Simulation summary

A C-for-Al substitution in ordered Ga0.875Al0.125As [F-43m] (chemically ordered alloy) was studied in DD-RSH-CAM, where its nearest-neighbor C-As distance (charge state +1) equals 2.10 Å, its off-center distance of the C dopant, charge state +1 equals 0.01 Å, its nearest-neighbor C-As distance (charge state 0) equals 2.12 Å, its off-center distance of the C dopant, charge state 0 equals 0.01 Å, its nearest-neighbor C-As distance (charge state -1) equals 1.98 Å and its off-center distance of the C dopant, charge state -1 equals 1.11 Å. Within r2SCAN, a C-for-Ga substitution in luzonite Ga0.75Al0.25As (chemically ordered alloy) is found to have a nearest-neighbor C-As distance (charge state +1) of 2.09 Å, an off-center distance of the C dopant, charge state +1 of 0.03 Å, a nearest-neighbor C-As distance (charge state 0) of 2.13 Å, an off-center distance of the C dopant, charge state 0 of 0.01 Å, a nearest-neighbor C-As distance (charge state -1) of 1.98 Å and an off-center distance of the C dopant, charge state -1 of 1.08 Å.